Calculated properties

O at the Σ3 (112) symmetric tilt boundary with a [1-10] tilt axis in fcc aluminum, interstitial solute, areal density 2.56 nm⁻² by DFT (r2SCAN) → shortest O-Al distance 1.85 Å, expansion normal to the boundary, relative to the clean one 0.07 Å
nickel monoaluminide (NiAl) (space group Pm-3m, cubic), Si_Al–O_Ni pair with O off-center, CsCl-type, supercell with 108 lattice sites, 4.56 Å apart after relaxation, sites 4.75 Å apart in the perfect lattice, no host neighbours in common, O next to 4 Al and 1 Ni atoms by DFT (r2SCAN) → shortest O-Al distance 1.96 Å, displacement of O off the lattice site 1.17 Å